Computed values

## niobium trialuminide (No. 139), P in an interstitial position, most stable site, P next to 5 Al and 3 Nb, host Al displaced off the lattice sites
DFT-r2SCAN results
partial charge on phosphorus from Bader analysis: -2.62 e
volume of the P atom's Bader basin: 22.4 Å^3

## Al adatom (single) on Al(111), top layer Al_3Pd in composition
r2SCAN+rVV10 results
remark: the added element's arrangement is assumed
distance to the closest Pd atom at the energetically most favorable site: 2.44 angstrom
adatom z coordinate at its ground-state site, with the clean surface's topmost atom at z = 0: 1.40 angstrom
abs(ms) of the adatom from Hirshfeld partitioning, lowest-energy adsorption site: 0.00 μB

## NH2/NH3-terminated GaN(0001) (3:1, one ligand on every top Ga) after NH2-to-Cl exchange at 8.6 sites/nm², 1.05 nm² cell
r2SCAN+rVV10 results
remark: the polar slab has an unscreened field
broken back-bond count per simulation cell: 0

## aluminium nitride, N-site O complexed with Al-site Ti, charge -1, spin 3/2, about C1 symmetry, nucleus: Ti with 3 N at 2.06 to 2.21 Å and 1 O at 2.16 Å, part of the defect and with the most spin
DFT-HSE06 results
N↑ − N↓ in the atom's Voronoi cell: 1.909 electrons
s contribution to the site's PAW-sphere spin magnetisation: 0.023 electrons
Np↑ − Np↓ in the atom's PAW sphere: 0.040 electrons
d-orbital spin population in the atom's PAW sphere: 1.593 electrons